Computed values

Task: estimate the DFT-PBEsol result for MnZn3N (P4/mmm).
Answer: volume 13 Å³ per atom

Q: What does DFT-r2SCAN give for Sc4P3S (Pm-3m)?
A: The density is 3.412 g/cm³, the mean distance to the nearest neighbour is 2.647 Å, the lattice constant a is 5.294 Å, the mean distance from S to its 6 nearest neighbours is 2.647 Å and the mean distance from P to its 6 nearest neighbours is 2.647 Å.

Task: estimate the DFT-r2SCAN result for MgLiAgTiSe4 (I-4).
Answer: energy of formation -1.1 eV per atom

Task: estimate the DFT-PBEsol result for La2ZnPtO6 (R-3).
Answer: elastic Debye temperature 356.7 K

Task: estimate the HISS result for VBiO5 (C2/c).
Answer: computed smallest direct gap 3.277 eV and hole mass (harmonic mean over directions) 2.371 m_e

Q: What does rigid-ion Morse (force field) give for CaZn5O6 (P31m)?
A: The volume is 13 Å³ per atom.

Q: What does r²SCAN+D3(BJ) give for La2OTeS (Ima2)?
A: The hole mass (harmonic mean over directions) is 0.557 m_e.

Task: estimate the rev-vdW-DF2 result for TiZr4 (I4/m) (remark: doubtful: it includes the strain energy of another functional's geometry).
Answer: energy of formation 0.1 eV per atom

Task: estimate the DFT-r2SCAN result for Ti2VPd3Ge3 (Amm2) (remark: not the ground state; doubtful).
Answer: energy of formation -0.6 eV per atom

Task: estimate the vdW-DF3-opt1 result for Cs3Nb2BiO9 (P-3m1).
Answer: volume 15 Å³ per atom

Task: estimate the DFT-r2SCAN result for CaRu2O6 (P-31m) (remark: without LO-TO splitting).
Answer: top optical phonon 650 cm⁻¹

Q: What does PET-MAD-S 1.6 (machine-learned potential) give for Cs5H4F (C2/m)?
A: The bulk modulus is 11 GPa.

Task: estimate the WC result for Sr2SbI (R-3m).
Answer: hole mass (harmonic mean over directions) 0.472 m_e

Task: estimate the r²SCAN+D3(BJ)-ATM result for BaTlO6I (P312).
Answer: static permittivity 12

Task: estimate the optPBE-vdW result for HfCuCd (P4/nmm).
Answer: energy of formation 0.2 eV per atom

Q: What does MACE-MPA-0 (machine-learned potential) give for CdHg2ZnS4 (Cm)?
A: The volume is 25 Å³ per atom.